formula	symmetry	system	functional	remark	result
MgHfPtZn	F-43m	neutral Hf antisite on the Mg site, 32-atom cell, from the pure elements	GGA-PBEsol	-	energy of formation 0.2 eV
LaY<sub>4</sub>Al<sub>5</sub>	P4/mmm	neutral vacant Y site (site 2 of 2), 40-atom cell	LDA	-	average DOS within approximately ±0.4 eV of the Fermi level 0.592 states/eV per atom
lautite (CuAsS)	Pnma	substitutional Fe on the Cu site, 1 in 8	r²SCAN+rVV10	-	average DOS within approximately ±0.4 eV of the Fermi level 0.099 states/eV per atom; degree of spin polarisation around E<sub>F</sub> -25.23 %; net spin magnetic moment per cell 2.964 μB; max. atomic spin moment m<sub>s</sub> 2.730 μB
TaNi<sub>5</sub>	P-1	-	r²SCAN	-	V/N 12 Å³/atom
Na2LiPSe4	I-4	-	OFR2	doubtful: it includes the strain energy of another functional's geometry	formation energy from the elements -0.8 eV/atom
Pd4AgO8	C2/m	S substituting for O (site 2 of 3), 1 in 16	r²SCAN	-	average DOS within approximately ±0.4 eV of the Fermi level 0.462 states/eV per atom
VPt<sub>3</sub>	Pmmn	-	WC	-	average DOS within approximately ±0.4 eV of the Fermi level 0.897 states/eV per atom
CsAgBr<sub>2</sub>Cl	I4/mmm	neutral Br antisite on the Ag site (4-fold site), 30-atom cell	HSE	doubtful	net spin magnetic moment per cell 0.000 μB
Ba<sub>2</sub>LaRuS<sub>2</sub>O<sub>4</sub>	I4/mmm	-	SevenNet-l3i5 (machine-learned potential)	not the ground state	maximum zone-centre vibrational frequency of the computational cell 595.1 cm^-1
InAl<sub>2</sub>B<sub>2</sub>As<sub>5</sub>	P1	neutral vacant B site (site 2 of 2), 30-atom cell, from the pure elements	GGA-PBEsol	-	energy of formation 0.3 eV
Sc<sub>4</sub>Ga<sub>3</sub>Ge	Pmm2	neutral vacant Sc site (next to 6 Ga and 1 Ge), 32-atom cell	r²SCAN	-	mean outward relaxation of the nearest neighbours around the defect -0.030 Å; maximum atomic displacement in the host lattice 0.114 Å
PdCuAsO	P4/nmm	-	GGA-PBEsol	-	bulk modulus B 96 GPa